Calculated properties

Crystal & Symmetry & Case & Functional & Spread in axial thermal expansivity (largest minus smallest) from 300 to 1200 K, by molecular dynamics with a foundation-model potential [ppm/°C] \\
\hline
Sc6RhTe2 & P-62m & temperature: 1200 & PET-OMat & 15.1 \\
Sc$_{3}$Cu$_{4}$Si$_{4}$ & Immm & temperature: 1200 & PET-MAD & 2.6 \\
La$_{2}$NiSb$_{2}$ & P6$_{3}$/mmc & temperature: 1200 & PET-MAD & 19.5 \\
LaPd$_{6}$As$_{4}$ & P$\bar{6}$m2 & temperature: 1200 & PET-MAD & 0.9 \\
NdPdP & P63/mmc & temperature: 1200 & PET-OMat & 0.6 \\
Y$_{3}$As$_{2}$Te & P$\bar{3}$m1 & temperature: 1200 & PET-MAD & 1.8 \\